Computed values

compound & system & method & result \\
\hline
platinum diselenide & nanosheet, two layers, turned 180°, Se over Se & DFT (LDA) & computed E_g 0.89 eV \\
tungsten disulphide & nanosheet & PBE+D3(BJ) & ionization potential (IP) 5.65 eV \\